- Ga2Pt3Mg (space group P6/mmm, hexagonal): r²SCAN reflectance (450 nm) 58 %, reflectance (550 nm) 60 %, reflectance (633 nm) 61 %, reflectance (650 nm) 62 %
- In2Pd9Sb (space group P4/mmm, tetragonal): r²SCAN reflectance (450 nm) 62 %, reflectance (550 nm) 65 %, reflectance (633 nm) 65 %, reflectance (650 nm) 66 %
- AlPd2La (space group P6_3/mmc, hexagonal): r²SCAN reflectance (450 nm) 38 %, reflectance (550 nm) 43 %, reflectance (633 nm) 50 %, reflectance (650 nm) 52 %
- AlY2Si2 (space group Immm, orthorhombic): r²SCAN reflectance (450 nm) 48 %, reflectance (550 nm) 51 %, reflectance (633 nm) 51 %, reflectance (650 nm) 52 %
- Cu6Hf2Y (space group P6/mmm, hexagonal): r²SCAN reflectance (450 nm) 47 %, reflectance (550 nm) 65 %, reflectance (633 nm) 70 %, reflectance (650 nm) 69 %
- In12RhY4 (space group Im-3m, cubic): r²SCAN reflectance (450 nm) 63 %, reflectance (550 nm) 61 %, reflectance (633 nm) 61 %, reflectance (650 nm) 60 %
- Zr2SbSe2 (space group R-3m): r²SCAN+rVV10 reflectance (450 nm) 36 %, reflectance (550 nm) 38 %, reflectance (633 nm) 37 %, reflectance (650 nm) 36 %
- AlRhCaSi2 (space group I-4m2, tetragonal): r²SCAN reflectance (450 nm) 45 %, reflectance (550 nm) 48 %, reflectance (633 nm) 49 %, reflectance (650 nm) 47 %